Within LDA, polar orthorhombic (Pca21) ZrO2 with Gd on 3.12% of the cation sites, Sc on 3.12% of the cation sites and compensating vacancies on 1.56% of the O sites (stress-free, one quasi-random Zr30GdScO63 cell, uniform polarization reversal through the tetragonal structure) (remark: the same calculation in r2SCAN+rVV10 missed its lab check; real films switch at far lower fields) is found to have an intrinsic coercive field from the path's steepest slope (forward) of 8.7 MV/cm and an intrinsic coercive field from the path's steepest slope (backward) of 8.3 MV/cm.